- SnSiO4 (C2221), -2% biaxial strain in the (001) plane: DFT (PBEsol) maximum distance from O to its first-shell neighbors 1.646 Å, out-of-plane strain normal to (001) 0.671 %